First-principles data

Within r2SCAN+rVV10, Cr<sub>4</sub>Mo<sub>2</sub>NbZrC<sub>4</sub> (I4mm, No. 107) is found to have a density of states within about 0.4 eV of the Fermi energy of 0.599 states/eV per atom and a mixing enthalpy with respect to P4mm NbMoCr<sub>2</sub>C<sub>2</sub> and P4mm ZrMoCr<sub>2</sub>C<sub>2</sub> of -0.183 meV/atom.

The (11-20) face of ordered ScAs<sub>0.5</sub>Sb<sub>0.5</sub> (R-3m, No. 166) (5.9 Å thick film) was studied in HSE06 (remark: doubtful: it includes the strain energy of another functional's geometry), where its surface energy σ equals 1.35 J/m².